Calculated properties

Task: estimate the r2SCAN with semicore states result for an O atom (bonded to 2 In, 1 Ga and 1 Zn at 1.89 to 2.32 Å) in a-In–Ga–Zn–O with cation ratio In:Ga:Zn = 1:2:1 (defect-free, melt-quenched sample 7) (remark: such values missed their lab check; a learned potential made the glass).
Answer: C_Q(¹⁷O) 2.82 MHz

Task: estimate the LAK on r2SCAN geometries result for an O atom (bonded to 2 In and 2 Ga at 2.04 to 2.23 Å) in a-In–Ga–Zn–O with cation ratio In:Ga:Zn = 3:2:1 (defect-free, melt-quenched sample 7) (remark: such values missed their lab check; a learned potential made the glass).
Answer: C_Q(¹⁷O) -2.14 MHz

Q: What does HSE06 on r2SCAN geometries give for an O atom (bonded to 1 In and 2 Ga; 3.75 Å from the defect) at an O vacancy holding two H (charge +2; as one H on metal and a hydroxyl; the missing O was bonded to 2 In and 1 Ga; nearest metals Ga at 1.8 Å, In at 2.1 Å, In at 2.5 Å, Ga at 2.9 Å and Zn at 3.1 Å) in amorphous In-Ga-Zn oxide (In:Ga:Zn = 2:3:1) (remark: such values missed their lab check; a learned potential made the glass)?
A: The C_Q(¹⁷O) is 4.71 MHz.

Task: estimate the LAK on r2SCAN geometries result for an O atom (bonded to 2 In and 2 Zn; 2.91 Å from the defect) at an O vacancy holding two H (charge +2; as one H on metal and a hydroxyl; the missing O was bonded to 2 In, 1 Ga and 1 Zn; nearest metals In at 2.2 Å, Zn at 2.2 Å, In at 2.3 Å, Ga at 2.3 Å and In at 3.4 Å) in a-In–Ga–Zn–O with cation ratio In:Ga:Zn = 5:1:3 (remark: such values missed their lab check; a learned potential made the glass).
Answer: C_Q(¹⁷O) -2.05 MHz

Task: estimate the HSE06 on r2SCAN geometries result for an O atom (bonded to 2 In and 2 Zn; 3.36 Å from the defect) at interstitial H (charge -1; as a hydroxyl; nearest metals Zn at 2.4 Å, Zn at 2.4 Å, Zn at 2.7 Å, Zn at 2.7 Å and Zn at 3.0 Å) in a-InZnO (In:Zn = 1:5) (remark: such values missed their lab check; a learned potential made the glass; it may ionize in a larger cell; metals trap two of the electrons, and in HSE06 such forms are almost never as stable as charge +1; includes a lasting rearrangement of the glass).
Answer: C_Q(¹⁷O) 1.70 MHz

Q: What does LAK on r2SCAN geometries give for an O atom (bonded to 3 In and 1 Ga; 2.99 Å from the defect) at an O vacancy holding two H (charge 0; as two H on metals; the missing O was bonded to 2 In and 2 Ga; nearest metals Ga at 1.8 Å, In at 2.3 Å, Ga at 2.5 Å, In at 2.6 Å and Ga at 3.5 Å) in a-InGaO (In:Ga = 3:1) (remark: such values missed their lab check; a learned potential made the glass)?
A: The C_Q(¹⁷O) is -2.99 MHz.

Q: What does LAK on r2SCAN geometries give for an O atom (bonded to 3 In and 1 Zn; 2.93 Å from the defect) at interstitial H (charge -1; as H on metal; nearest metals Zn at 1.9 Å, In at 2.0 Å, Zn at 2.1 Å, Zn at 2.8 Å and In at 3.3 Å) in a-InZnO (In:Zn = 2:1) (remark: such values missed their lab check; a learned potential made the glass; usually not the lowest form at this charge)?
A: The C_Q(¹⁷O) is -2.03 MHz.

Task: estimate the r²SCAN result for an O atom (bonded to 3 Ga and 1 Zn; 3.21 Å from the defect) at an O vacancy (charge 0; the missing O was bonded to 2 Ga and 1 Zn; nearest metals Zn at 1.3 Å, Ga at 1.6 Å, Ga at 2.8 Å, Ga at 3.2 Å and Ga at 3.5 Å) in a-GaZnO (Ga:Zn = 2:1) (remark: such values missed their lab check; a learned potential made the glass; includes a lasting rearrangement of the glass).
Answer: C_Q(¹⁷O) 2.53 MHz and η (EFG) 0.21